{"compound": "SrNi2Ge2", "space_group": "I4/mmm", "system": "(105) facet, spin-paired calculation", "method": "PBEsol", "work function [eV]": 3.36}
{"compound": "Ti3VReNiO", "space_group": "I41md", "system": "(100) facet", "method": "r2SCAN", "work function [eV]": 3.68}
{"compound": "MgPt2Sn3", "space_group": "I-42d", "system": "(102) facet", "method": "PBEsol", "work function [eV]": 4.39}
{"compound": "GeTe3", "space_group": "P-3m1", "system": "(11-20) facet", "method": "r²SCAN+rVV10", "work function [eV]": 4.67}
{"compound": "Os2GeSi2", "space_group": "Pbcn", "system": "(021) surface", "method": "PBEsol", "work function [eV]": 4.63}
{"compound": "ScCuGe", "space_group": "P-62m", "system": "(20-21) facet", "method": "r2SCAN", "work function [eV]": 4.05}
{"compound": "AgMnS2", "space_group": "I-42d", "system": "(102) facet", "method": "r2SCAN", "work function [eV]": 5.78}
{"compound": "TiCr2B4", "space_group": "Immm", "system": "(110) facet", "method": "r2SCAN", "work function [eV]": 4.64}
{"compound": "tricobalt boride", "space_group": "Pnma", "system": "(021) facet", "method": "r2SCAN", "work function [eV]": 4.75}
{"compound": "YbCN2", "space_group": "R-3m", "system": "(02-21) surface", "method": "r2SCAN", "work function [eV]": 3.33}
{"compound": "TiTa4N5", "space_group": "P-62m", "system": "(10-15) facet", "method": "r2SCAN", "work function [eV]": 3.88}
{"compound": "LaRu2ZnP", "space_group": "P4/nmm", "system": "(101) facet", "method": "r2SCAN", "work function [eV]": 3.07}